formula & symmetry & method & remark & result & experiment \\
\hline
LuBiSc2O6 & P4/mmm & GGA-PBEsol & - & crystallographic density Dx 7.430 g/cc; mean distance to the closest neighbouring atom 2.148 Å; lattice parameter a 3.991 Å; c 7.997 Å; average distance from the Sc site to its 6 nearest neighbors 1.998 Å & - \\
Ta₃VN₄O₄ & Cm & r²SCAN & - & crystallographic density Dx 7.558 g/cc; mean distance to the closest neighbouring atom 1.887 Å; lattice parameter a 12.85 Å; unit-cell parameter b 3.852 Å; c 6.669 Å; angle between the a and c axes of the conventional cell 108.1 degrees & - \\
BiSbTe4 & Pmn21 & PBE+D3(BJ) & - & crystallographic density Dx 7.418 g/cc; mean distance to the closest neighbouring atom 3.049 Å; lattice parameter a 4.147 Å; unit-cell parameter b 7.370 Å; c 12.32 Å; average distance from the Sb site to its 6 nearest neighbors 3.047 Å & - \\
HfVO₄ & I-4m2 & GGA-PBEsol & - & crystallographic density Dx 6.657 g/cc; mean distance to the closest neighbouring atom 1.947 Å; lattice parameter a 3.840 Å; c 9.926 Å; average distance from the Hf site to its 6 nearest neighbors 2.051 Å & - \\
Zn3CdF8 & Pm-3m & GGA-PBE & - & crystallographic density Dx 5.465 g/cc; mean distance to the closest neighbouring atom 2.234 Å; lattice parameter a 5.192 Å; average distance from the Zn site to its 8 nearest neighbors 2.226 Å & - \\
Cu₄CdCaSn₂S₈ & P-42m & GGA-PBEsol & - & crystallographic density Dx 4.409 g/cc; mean distance to the closest neighbouring atom 2.348 Å; lattice parameter a 5.644 Å; c 10.65 Å; average distance from the Ca site to its 4 nearest neighbors 2.657 Å & - \\
cubic chromium(III) nitride & - & GGA-PBEsol & not the ground state & crystallographic density Dx 6.585 g/cc; mean distance to the closest neighbouring atom 2.027 Å; lattice parameter a 4.053 Å; average distance from the Cr site to its 6 nearest neighbors 2.027 Å & density = 6.14 g/cm³ (cubic, theoretical density), a = 4.14 Å (fcc metal lattice, 298 K) \\
WHg₃ & I4/mmm & GGA-PBE & - & crystallographic density Dx 16.03 g/cc; mean distance to the closest neighbouring atom 2.929 Å; lattice parameter a 4.142 Å; c 9.484 Å; average distance from the Hg site to its 12 nearest neighbors 3.075 Å & - \\